Calculated properties

r2SCAN meta-GGA predicts that a normal near-interfacial Si-Si bond (N added) in SiO2-on-Si(001) model 2 (d_int = 1.9 Å (in Si, from interface #1)) (remark: one site in one model; the defect moves or rebonds away from this site; the same calculation in HSE06 missed its lab check) has a +1/0 CTL with respect to the VBM of Si of 0.58 eV.